Simulation summary

Within PBEsol, Ga4N2PAs [P3m1] is found to have a density of states within about 0.2 eV of the Fermi level of 0.078 states/eV per atom.

trigonal TiPtS3Se [P3m1, trigonal] (+0.8% biaxial strain in the (0001) plane) was studied in SCAN (remark: doubtful: the gap is so narrow that the bands may be crossed or inverted), where its computed band gap equals 0.1 eV.

Within LDA (VWN), tetragonal VAu4 [I4/mmm, tetragonal] (-1.5% biaxial strain in the (001) plane) is found to have a density of states within about 0.2 eV of the Fermi level of 0.624 states/eV per atom.

rhombohedral Cd2Zn3SSe4 [R3m, rhombohedral] (-4.5% biaxial strain in the (11-20) plane) was studied in r2SCAN, where its volume equals 23 Å³ per atom.

La2O2Se [P-3m1] (at 1 GPa) was studied in PBEsol, where its computed band gap equals 2.4 eV.

Within r2SCAN, tetragonal Ca4Sc2Ga4O13 [I-42m, tetragonal] is found to have a highest zone-centre vibration of the computed cell of 735.0 cm⁻¹ and an energy of mixing from Ca4Sc6O13 and Ca4Ga6O13 in the I-43m structure of 4.807 meV/atom.

Within HISS, orthorhombic CdSnPAs [I212121, orthorhombic] (-1% biaxial strain in the (100) plane) is found to have a volume of 26 Å³ per atom.

hexagonal La2InCuSi2 [P-6m2, hexagonal] was studied in r2SCAN, where its density of states within about 0.2 eV of the Fermi level equals 0.555 states/eV per atom, its Drude plasma energy (mean over directions) equals 3.166 eV, its Drude plasma energy (in the basal plane) equals 3.805 eV, its resistivity times mean free path, ρλ (mean over directions) equals 21.50 10⁻¹⁶ Ω m² and its resistivity times mean free path, ρλ (in the basal plane) equals 15.31 10⁻¹⁶ Ω m².